crystal  case  theory  remark  work function of the uncoated surface [eV]
(111) face of bare rhodium  ordered monolayer of the phosphonic acid C6H7O3P (R-PO(OH)2 → RPO3* + H2, R = phenyl), 4.02 molecules per nm², 2 per cell  optB88-vdW on rev-vdW-DF2 geometries  not checked against measurements; noisy by about 0.05 eV  5.45